First-principles data

Calculations on a Zn atom (bonded to 4 O and 1 H; to 4 O without the defect; 1.92 Å from the defect) at interstitial H (charge -1; as H on metal; nearest metals Zn at 1.6 Å, Zn at 1.9 Å, In at 2.5 Å, Zn at 2.7 Å and In at 2.8 Å) in a-InGaZnO₄ obtained at a quenching rate of 3 K ps⁻¹ with LAK on r²SCAN geometries (remark: such values missed their lab check; a learned potential made the glass; usually not the lowest form at this charge; includes a lasting rearrangement of the glass; the sign means little, as η is near 1) yield a quadrupole coupling C_Q of ⁶⁷Zn of -11.2 MHz.